First-principles data

| Compound | Space group | System | Method | Mean atomic volume [Å³/atom] |
|---|---|---|---|---|
| Ti6GaAl | P-6m2 | - | PBE | 17 |
| K5Na7O6 | P1, #1 | NSP calculation | r²SCAN | 18 |